Simulation summary

Compound	Symmetry	Functional	Result	observed
Cs$_{3}$BaHTe$_{2}$	#107	DFT (r2SCAN)	formation energy -1.17 eV/atom	-
Li$_{2}$ThN$_{2}$	#164	hybrid DFT (HSE06)	calculated band gap 3.27 eV	-
La2NBr3	C2/c	hybrid DFT (HSE06)	calculated band gap 4.31 eV	-
AuHS	#12	r2SCAN+D4	static dielectric constant 5.9	-
Cs$_{3}$AsO$_{4}$	#160	DFT (r2SCAN)	formation energy -1.82 eV/atom	Cs3AsO4 (phase not stated): formation enthalpy -1668.5 kJ/mol (298.15 K)
Cu2Al3TaS8	R-3m	DFT (r2SCAN)	volume 17.8 Å³/atom	-
Ag$_{2}$Cr$_{2}$O$_{7}$	#12	the Bethe-Salpeter equation (on r2SCAN's bands)	binding energy of the lowest singlet exciton by the Bethe-Salpeter equation 0.274 eV; height of the first bright exciton above the lowest singlet 42 meV; separation of the lowest singlet from the first that isn't dark 4 meV; total oscillator strength of the first bright exciton 0.29 per nm³; best-polarised oscillator strength of the first bright exciton 0.9 per nm³; height of the lowest singlet exciton above the lowest triplet 43.8 meV	-
BaPtSb	#187	r2SCAN+rVV10, for the best-conducting or the mean polarisation	photon energy at which transitions between bands give an ε2 of 1 for the best-conducting or the mean polarisation 0.40 eV; energy of the lowest plasmon for the best-conducting or the mean polarisation 2.95 eV	-